## tetragonal Ti2CN [#141], Pd substituting for N (Pd(N)), ordered alloy
DFT (r2SCAN) results
Bader charge of Pd: -0.96 e
magnetic moment of Pd: 0 μB
relaxation volume: 15.2 Å³
shortest Pd-Ti distance: 2.37 Å
shortest Pd-C distance: 3.03 Å
shortest Pd-N distance: 3.05 Å

## hexagonal osmium (Os) [#194], Pd diffusion via vacancies, substituting for Os, as a complex with a vacant Os site
DFT (r2SCAN) results
Bader charge of Pd (in the lowest state): -0.19 e
magnetic moment of Pd (in the lowest state): 0 μB
relaxation volume (in the lowest state): -3.5 Å³
shortest Pd-Os distance (in the lowest state): 2.69 Å

## orthorhombic iridium monosilicide (IrSi) [#62], Pd diffusion via vacancies, Si-site species + V_Si pair, cell setting with b < a < c
DFT (r2SCAN) results
Bader charge of Pd (in the lowest state): -0.12 e
magnetic moment of Pd (in the lowest state): 0 μB
relaxation volume (in the lowest state): 0.4 Å³
shortest Pd-Si distance (in the lowest state): 2.52 Å
shortest Pd-Ir distance (in the lowest state): 2.58 Å